First-principles data

Crystal, Space group, System, Functional, Remark, Result
Ti2AlN, #194, "calcium diffusion via vacancies, replacing aluminum, with an aluminum-site vacancy as its partner", r2SCAN, not checked against measurements; activation energies built on it missed their lab check, activation energy for migration within the (001) plane 0.81 eV; energy of the highest solute–vacancy exchange transition state above the lowest-energy solute–vacancy pair 0.81 eV
zinc-blende AlAs, -, "ruthenium interstitial migration, path: the lowest for long-range travel, charge 0", PBEsol, not checked against measurements, "diffusion barrier 1.35 eV; migration volume ΔVm = ∂Em/∂P 8.2 Å^3; lowest slope of migration energy vs. tensile biaxial strain in the (001) plane among hop orientations -83 meV/%; rate of change of the diffusion barrier with equibiaxial tensile strain in the (001) plane, highest value over orientations -9 meV/%; min. dE_m/dε over orientations (uniaxial stress ∥ [110], tensile ε > 0) -42 meV/%; highest change in migration barrier per unit tensile strain over all orientations, uniaxial stress along [110] 7 meV/%"
Ta2C, P-3m1, Li migration by the interstitial mechanism, r2SCAN, not checked against measurements, activation energy for migration within the (001) plane 2.55 eV; upper limit on the migration energy for diffusion in all three dimensions 3.48 eV; highest saddle-point energy along the Li diffusion path relative to bulk Li 6.28 eV
diffusion of the interstitial Cu along the Σ3 (111)[1-10] symmetric tilt grain boundary in rock-salt TiN, -, -, RPBE, not checked against measurements, "barrier height for diffusive migration along [1-10] 0.58 eV; barrier height for diffusive migration along [11-2] 0.58 eV; minimum migration barrier over directions, relative to the bulk value -0.50 eV; migration barrier in the easiest direction minus the bulk's, plus the segregation energy -0.63 eV"
α-quartz GeO2, -, "lanthanum interstitial migration, path: the lowest for long-range travel along one line, charge +3", r2SCAN, not checked against measurements, diffusion barrier 0.36 eV
TiSi2, #63, "silver interstitial migration, a < c < b", optB86b-vdW on r2SCAN geometries, not checked against measurements, activation energy for migration within the (010) plane 1.55 eV; upper limit on the migration energy for diffusion in all three dimensions 2.19 eV; highest saddle-point energy along the Ag diffusion path relative to bulk Ag 6.08 eV
NbAl3, #139, "magnesium diffusion via vacancies, replacing aluminum, with an aluminum-site vacancy as its partner", r2SCAN, not checked against measurements; activation energies built on it missed their lab check, activation energy for migration within the (001) plane 1.17 eV; upper limit on the migration energy for diffusion in all three dimensions 1.55 eV; energy of the highest solute–vacancy exchange transition state above the lowest-energy solute–vacancy pair 0.93 eV
diffusion of the interstitial O in bulk RhAl, -, -, r2SCAN, this method missed its lab check, migration barrier Em 0.45 eV
IrAl, Pm-3m, "Zr migration by the vacancy mechanism, on Al's site, paired with a vacancy of Al", RPBE on r2SCAN geometries, not checked against measurements; activation energies built on it missed their lab check, Em (3D) 2.88 eV; energy of the highest solute–vacancy exchange transition state above the lowest-energy solute–vacancy pair 2.88 eV
NbC, #225, "indium diffusion via vacancies, replacing niobium, with a niobium-site vacancy as its partner", PBEsol on r2SCAN geometries, not checked against measurements; the ideal crystal is unstable in this method; an upper bound; activation energies built on it missed their lab check, Em (3D) 3.67 eV; energy of the highest solute–vacancy exchange transition state above the lowest-energy solute–vacancy pair 1.54 eV
TiC, #225, "potassium diffusion via vacancies, replacing titanium, with a titanium-site vacancy as its partner", r2SCAN, not checked against measurements; an upper bound; a lower path may be missing; activation energies built on it missed their lab check, Em (3D) 4.91 eV; energy of the highest solute–vacancy exchange transition state above the lowest-energy solute–vacancy pair 1.24 eV
"Σ3 (112)[1-10] symmetric tilt grain-boundary diffusion of the substitutional Cu–vacancy pair, vacancy on Ru sites, in CsCl-type RuAl", -, -, RPBE, not checked against measurements; a path might leave an antisite behind, "barrier height for diffusive migration along [11-1] 2.76 eV; minimum migration barrier over directions, relative to the bulk value 0.08 eV; migration barrier in the easiest direction minus the bulk's, plus the segregation energy -0.25 eV"
Ni2Si, Pnma, "Zn migration by the interstitial mechanism, axes b < a < c", RPBE on r2SCAN geometries, not checked against measurements, energy barrier for migration parallel to [010] 0.75 eV; Em (3D) 1.04 eV; highest saddle-point energy along the Zn diffusion path relative to bulk Zn 4.23 eV; true interstitial energy above the ground-state configuration on a host lattice site 0.58 eV; interstitial migration energy Em along a path that never takes a substitutional site 0.48 eV
TiB2, #191, "iron diffusion via vacancies, replacing titanium, with a titanium-site vacancy as its partner", PBEsol on r2SCAN geometries, not checked against measurements; activation energies built on it missed their lab check, activation energy for migration within the (001) plane 5.35 eV; upper limit on the migration energy for diffusion in all three dimensions 8.77 eV; energy of the highest solute–vacancy exchange transition state above the lowest-energy solute–vacancy pair 3.15 eV
ScAl, Pm-3m, "Hf migration by the vacancy mechanism, on Sc's site, paired with a vacancy of Sc", r2SCAN, "not checked against measurements; the whole cell distorts, so it may depend on the cell's size; activation energies built on it missed their lab check", Em (3D) 1.72 eV; energy of the highest solute–vacancy exchange transition state above the lowest-energy solute–vacancy pair 1.72 eV
Ag, #225, "lithium diffusion via vacancies, replacing silver, with a silver-site vacancy as its partner", PBEsol on r2SCAN geometries, not checked against measurements, "Em (3D) 0.69 eV; energy of the highest solute–vacancy exchange transition state above the lowest-energy solute–vacancy pair 0.32 eV; vacancy–solute binding energy, positive for attraction 0.00 eV"
HfC, #225, tungsten interstitial migration, optB86b-vdW on r2SCAN geometries, not checked against measurements, Em (3D) 0.99 eV; highest saddle-point energy along the W diffusion path relative to bulk W 11.11 eV
V2N, #162, rhenium interstitial migration, PBEsol on r2SCAN geometries, not checked against measurements, activation energy for migration within the (001) plane 1.65 eV; upper limit on the migration energy for diffusion in all three dimensions 2.27 eV; highest saddle-point energy along the Re diffusion path relative to bulk Re 7.85 eV
HfN, #225, "zirconium diffusion via vacancies, replacing hafnium, with a hafnium-site vacancy as its partner", optB86b-vdW on r2SCAN geometries, not checked against measurements; activation energies built on it missed their lab check, Em (3D) 4.77 eV; energy of the highest solute–vacancy exchange transition state above the lowest-energy solute–vacancy pair 4.74 eV
wurtzite BeO, #186, "bromine interstitial migration, path: the lowest for long-range travel within one plane, charge +1", r2SCAN, not checked against measurements, diffusion barrier 2.12 eV
TaB2, #191, "lithium diffusion via vacancies, replacing tantalum, with a tantalum-site vacancy as its partner", RPBE on r2SCAN geometries, not checked against measurements; activation energies built on it missed their lab check, activation energy for migration within the (001) plane 5.87 eV; upper limit on the migration energy for diffusion in all three dimensions 8.20 eV; energy of the highest solute–vacancy exchange transition state above the lowest-energy solute–vacancy pair 1.97 eV
CaF2, Fm-3m, "Ar migration by the interstitial mechanism, path: the lowest for long-range travel, charge 0", r2SCAN, not checked against measurements, "diffusion barrier 1.03 eV; migration volume ΔVm = ∂Em/∂P 3.3 Å^3; lowest slope of migration energy vs. tensile biaxial strain in the (001) plane among hop orientations -35 meV/%; rate of change of the diffusion barrier with equibiaxial tensile strain in the (001) plane, highest value over orientations -22 meV/%; min. dE_m/dε over orientations (uniaxial stress ∥ [110], tensile ε > 0) -61 meV/%; highest change in migration barrier per unit tensile strain over all orientations, uniaxial stress along [110] 49 meV/%"
diffusion of the pair of substitutional Sn and a vacancy on Si sites along the (114)[1-10] symmetric tilt grain boundary in C11b WSi2, -, -, r2SCAN, not checked against measurements, barrier height for diffusive migration along [1-10] 2.86 eV; barrier height for diffusive migration along [22-1] 3.72 eV
VN, P-6m2, Pd migration by the interstitial mechanism, PBEsol on r2SCAN geometries, not checked against measurements, Em (3D) 1.11 eV; highest saddle-point energy along the Pd diffusion path relative to bulk Pd 14.31 eV; true interstitial energy above the ground-state configuration on a host lattice site 0.39 eV; interstitial migration energy Em along a path that never takes a substitutional site 1.77 eV